1. Ta at the Σ3 (110) twist grain boundary in bcc Mo, substituting for Mo, 2.37 solute atoms per nm²: PBEsol + Landauer transport (remark: the same calculation in r2SCAN missed its lab check on pure metals' clean boundaries; the solute hardly binds there; the solute's site lies off the boundary plane; may not be converged) specific resistance added to the clean boundary's 0.044 fΩ m², specific resistance 0.785 fΩ m², mean electron reflection probability 48.5 %, Landauer conductance per area 0.6174 ×10¹⁵ S/m²
2. gaseous CuEt, name: ethylcopper: binary-encounter-Bethe (BEB) theory on Hartree-Fock orbitals with an ωB97M-V threshold (remark: not checked against measurements; Hartree-Fock's electronic state may differ from DFT's) total electron-impact ionization cross section at 70 eV 8.59 Å², total electron-impact ionization cross section at 100 eV 8.71 Å², total electron-impact ionization cross section at 200 eV 7.60 Å², total electron-impact ionization cross section at 500 eV 4.98 Å², total electron-impact ionization cross section at 1000 eV 3.20 Å²
3. gas-phase reaction Ir(acac)3 + H2O → Ir(OH)(acac)2 + Hacac, acac: acetylacetonato: r2SCAN-D4//PBE0-D3(BJ) (remark: not checked against measurements) reaction enthalpy at 298 K 165.8 kJ/mol
4. 3C-SiC in F$\bar{4}$3m, no. 216, C-site Cr (CrC): HSE06 (remark: this method missed its lab check on levels) zero phonon line (electron capture at charge +2) 1.60 eV, relaxation energy (electron capture at charge +2) 0.33 eV, mean phonon energy (electron capture at charge +2) 76 meV, lower bound on the Huang Rhys factor (electron capture at charge +2) 4.4, classical barrier to nonradiative capture (electron capture at charge +2) 1.20 eV, emission peak if radiative (electron capture at charge +2) 1.27 eV
5. diffusion of the O vacancy along the (01-12) twin boundary in corundum Al2O3, charge state 0: r2SCAN (remark: not checked against measurements; not relaxed in its magnetic state) segregation energy from the same defect in bulk Al2O3 (negative if bound) -0.12 eV
6. m-ZrO$_{2}$, Zr self-interstitial (Zr$_{i}$), charge +1, spin 1/2, about C1 symmetry, nucleus: Zr with 7 O at 2.05 to 2.28 Å, 5.32 Å from the atom with the most spin: r2SCAN on HSE06 geometries (remark: not checked against measurements) quadrupole coupling eQVzz/h of ⁹¹Zr -27.0 MHz
7. c-Si, Ge–N complex (Ge$_{Si}$–N$_{i}$), charge 0, spin 1/2, about Cs symmetry, nucleus: Ge with 4 Si at 2.41 to 2.49 Å, part of the defect, 3.98 Å from the atom with the most spin: HSE06 net spin on the atom (in its Voronoi cell) 0.002 electrons, net p spin on the atom (in its PAW sphere) -0.001 electrons, net d spin on the atom (in its PAW sphere) 0.001 electrons
8. α-Ti, Ti-vacancy-assisted migration of Ti-site Re, path: the lowest for long-range travel within one plane: PBEsol (remark: a rival form or path lies close; this method missed its lab check) lowest principal value of the saddle's elastic dipole less the ground state's orientation average (positive if it expands the crystal) -5.0 eV, middle principal value of the saddle's elastic dipole less the ground state's orientation average (positive if it expands the crystal) -0.7 eV, highest principal value of the saddle's elastic dipole less the ground state's orientation average (positive if it expands the crystal) 4.0 eV
9. the reaction MoO2(NH)* → MoO(OH)N* on Mo/N-terminated β-Mo2N(001): optB88-vdW//rev-vdW-DF2 (remark: this method puts whole depositions too far uphill) reaction energy (each species adsorbed separately) 0.40 eV
10. amorphous InGaZnO$_{4}$ with a low mass density of 4.75 g cm⁻³, O atom (bonded to 2 In, 1 Ga and 1 Zn; 3.80 Å from the defect) at interstitial H (charge +1; as a hydroxyl; nearest metals Zn at 2.5 Å, In at 2.6 Å, Ga at 2.6 Å, Zn at 2.6 Å and Zn at 2.8 Å): r2SCAN (remark: such values missed their lab check; a learned potential made the glass; includes a lasting rearrangement of the glass) quadrupole coupling C_Q of ¹⁷O 1.38 MHz, field-gradient asymmetry η 0.56
11. amorphous Ga-Zn mixed oxide with a molar Ga-to-Zn ratio of 5:1, O atom (neighbours Ga at 1.96 Å (which has 4 O), Ga at 1.96 Å (5 O), Ga at 2.01 Å (5 O), Ga at 2.12 Å (4 O); 2.38 Å from the defect) at an O vacancy (charge +1; the missing O was bonded to 2 Ga and 1 Zn; nearest metals Ga at 1.6 Å, Ga at 1.7 Å, Zn at 2.2 Å, Ga at 2.9 Å and Ga at 3.2 Å): LAK on r2SCAN geometries (remark: not checked against measurements; a learned potential made the glass; this form is never the stable one in HSE06) isotropic ¹⁷O hyperfine coupling -157 MHz, principal ¹⁷O hyperfine value (smallest in size) -136 MHz, principal ¹⁷O hyperfine value (middle in size) -136 MHz, principal ¹⁷O hyperfine value (largest in size) -198 MHz
12. ZnSe in F$\bar{4}$3m, no. 216, pure-edge Lomer dislocation with b = a/2⟨110⟩, b = 1/2⟨110⟩, ξ ∥ ⟨110⟩, (001) glide plane, most favourable core geometry identified, periodic array of dipoles with cores spaced 19 Å: r2SCAN (remark: the same calculation in HSE06 missed its lab check; the crystal between the cell's cores is strongly sheared) highest filled level above the bulk valence band (over both cores, with a bulk gap of 1.88 eV) 0.99 eV, lowest empty level above the bulk valence band (over both cores, with a bulk gap of 1.88 eV) 1.38 eV